Within r2SCAN, W at the Cu Σ11 (332) symmetric tilt GB with [1-10] tilt axis (fcc) (Γ = 1/1.20 atoms/nm²) (remark: this method missed its lab check) is found to have a min E<sub>seg</sub> vs. substitutional solute in bulk Cu (E<sub>seg</sub> < 0: segregation favored) of -0.21 eV.